Q: What does HSE06+D3(BJ) give for tetragonal Se1 V2 (space group P4/nmm, no. 129) (remark: without LO-TO splitting)?
A: The maximum zone-center phonon frequency (no LO-TO splitting) is 356 cm-1.